We ran EAM (force field) on AgZr2(001) surface in I4/mmm (12.1 Å slab) and found that its E_surf is 1.96 J/m^2.